Calculations on Y3Rh2Si3 (space group Cmcm) with r2SCAN yield a ΔH$_{f}$ of -1.06 eV/atom.

With r2SCAN, we obtain for YNiSn (space group P$\bar{6}$2m, no. 189) a ΔH$_{f}$ of -0.68 eV/atom.

With r2SCAN, we obtain for Hf2NiAg3 (space group P4mm) a ΔH$_{f}$ of -0.10 eV/atom.

Calculations on TlCdCl$_{2}$F (space group P2$_{1}$/m, no. 11) with r2SCAN+rVV10 yield a ΔH$_{f}$ of -1.65 eV/atom.

With r2SCAN+rVV10, we obtain for C$_{12}$H$_{12}$AuClF$_{6}$N$_{3}$P (space group P$\bar{1}$, no. 2) a ΔH$_{f}$ of -0.60 eV/atom.

Calculations on Ti$_{4}$Nb$_{4}$Pt (space group Fmmm, no. 69) with r2SCAN yield a ΔH$_{f}$ of -0.22 eV/atom.

With r2SCAN, we obtain for HfNi$_{15}$Sn$_{4}$ (space group P4/mmm, no. 123) a ΔH$_{f}$ of -0.20 eV/atom.

With r2SCAN, we obtain for CaPd$_{2}$Sn$_{3}$ (space group C2/m, no. 12) a ΔH$_{f}$ of -0.55 eV/atom.

Calculations on SrReH$_{9}$ (space group P6$_{3}$/mmc, no. 194) with r2SCAN yield a ΔH$_{f}$ of -0.32 eV/atom.

Calculations on ScZr14Ta (space group Amm2) with r2SCAN yield a ΔH$_{f}$ of 0.08 eV/atom.

Calculations on Pd$_{2}$SnSb (space group Pbcm, no. 57) with r2SCAN yield a ΔH$_{f}$ of -0.47 eV/atom.

Calculations on LaAcS3 (space group Pnma) with r2SCAN+rVV10 yield a ΔH$_{f}$ of -2.55 eV/atom.

With r2SCAN+rVV10, we obtain for La$_{6}$Bi$_{3}$Sb$_{2}$Se (space group C2/m, no. 12) a ΔH$_{f}$ of -1.54 eV/atom.

With r2SCAN+rVV10, we obtain for RbAgPu2Se4 (space group Cmcm) a ΔH$_{f}$ of -1.54 eV/atom.

With r2SCAN+rVV10, we obtain for C$_{8}$H$_{8}$Ag$_{2}$N$_{6}$O$_{11}$Zn (space group P$\bar{1}$, no. 2) a ΔH$_{f}$ of -0.67 eV/atom.

With r2SCAN, we obtain for ZrFeRhIn (space group F$\bar{4}$3m, no. 216) a ΔH$_{f}$ of -0.42 eV/atom.